Computed values

| compound | space group | system | functional | result | experiment |
|---|---|---|---|---|---|
| Ga₃Al₅As₈ | #156 | -1.2% biaxial strain parallel to (11-20) | DFT-PBE | calculated band gap 0.77 eV | - |
| MgZnO₂ | #166 | - | DFT (LDA) | calculated band gap 1.27 eV | Mg0.5Zn0.5O (alloy): band gap 4.5 eV (film, metastable solid solution) |
| Cu2GaInSe4 | I-4 | -2.4% biaxial strain in the (001) plane | DFT-PBEsol | strain normal to the (001) plane 3.019 % | - |
| NaSn2As2 | R-3m | - | DFT-r2SCAN | formation energy -0.32 eV/atom | - |